{"compound": "PbZrO3", "space_group": "Pbam", "system": "Nb on Pb's site, on the 4h site with 8 O neighbours at a mean 2.73 Å", "method": "r2SCAN with HSE06 band edges", "no-phonon line energy for hole trapping by the defect in charge state +1 [eV]": 2.83, "Franck–Condon relaxation energy on hole trapping by the +1 charge state [eV]": 0.99, "mean phonon energy of the q → q + 1 hole-capture transition with q = +1 [meV]": 62, "lower-bound Huang-Rhys factor for capture of a hole by the defect with charge +1": 15.9, "classical barrier for nonradiative hole capture in charge state +1 [eV]": 0.86, "photoluminescence linewidth at 300 K for recombination of a valence-band hole with the defect in charge state +1 [eV]": 0.64}
{"compound": "loss of H⁺ and H₂O from [Co(C₃H₃O₄)(H₂O)₅]²⁺ to give [Co(C₃H₂O₄)(H₂O)₄]⁺ in aqueous solution", "system": "ligand, in any protonation state: malonate", "method": "PBE0-D3(BJ)/SMD//B3LYP-D4 with 12 explicit outer waters", "remark": "the same calculation in ωB97M-V/SMD missed its lab check; the method's mean absolute error on like measurements is 2.2 log units; a structure keeps a stray imaginary mode", "pKa value at 25 °C": -6.4}
{"compound": "HfSiO4", "space_group": "I41/amd", "system": "Au on Hf's site", "method": "r2SCAN with HSE06 band edges", "remark": "spin-orbit coupling matters here, and is left out; less sure for a partly filled d or f shell; the host's gap may be too narrow", "triple acceptor level (2-/3-) above E_v [eV]": 4.91, "triple acceptor level (2-/3-) below E_c [eV]": 2.33}
{"compound": "α-cristobalite SiO2(101) with 4.9 single silanols per nm²", "system": "band of the rock of CH3 bonded to Mo (the higher in wavenumber of 2 such; one mode per cell) at the reacting site after the step O-MoCl4* + AlMe3 → O-MoMeCl3* + AlMe2Cl (earlier: MoCl5 binds at O-H and loses Cl as HCl), 1.6 nm² cell", "method": "rev-vdW-DF2", "remark": "not checked against measurements; the product may have lower forms", "integrated IR absorption intensity per cell, polarised along the surface normal [km/mol]": 0.1}
{"compound": "alpha-Al₂O₃", "space_group": "R-3c, #167", "system": "complex of a nitrogen atom occupying an oxygen lattice site and a magnesium atom occupying an aluminum lattice site (N_O–Mg_Al), charge +1, spin 1/2, about C1 symmetry, nucleus: Al with 6 O at 1.83 to 1.98 Å, 2.84 Å from the atom with the most spin", "method": "PBEsol on HSE06 geometries", "aluminum-27 nuclear quadrupole coupling eQV_zz/h [MHz]": 4.69, "net spin within the atom's Voronoi cell [electrons]": 0.009}
{"compound": "HfZrO₄", "space_group": "P-1, #2", "system": "rhenium atom occupying a zirconium lattice site (Re_Zr), atomically ordered alloy", "method": "G0W0 from r2SCAN + r2SCAN relaxation energies", "remark": "spin-orbit coupling matters here, and is left out; less sure for a partly filled d or f shell; the host's gap may be too narrow; not converged with the cell's size; not checked against measurements", "triple donor level (3+/2+) above E_v [eV]": 1.32}
{"compound": "the reaction Al(N(CH3)2)(Me-amd)* → Al(Me-amd)* + N(CH3)2* on Al/Cu-terminated θ-CuAl2(101)", "system": "Me-amd: N,N'-dimethylacetamidinate", "method": "r2SCAN+rVV10//rev-vdW-DF2", "remark": "this method puts whole depositions too far uphill", "reaction energy relative to isolated adsorbed species, without coadsorbate interactions [eV]": 0.04}
{"compound": "Zr", "space_group": "P6₃/mmc, #194", "system": "platinum diffusion by exchange with a vacancy, Zr-site substitutional–vacancy pair, vacancy also on the Zr site", "method": "RPBE on r2SCAN geometries", "remark": "the same calculation in r2SCAN missed its lab check on differences between solutes", "E_a for diffusion, equilibrium c_v [eV]": 2.70, "Q at fixed vacancy concentration [eV]": 0.65}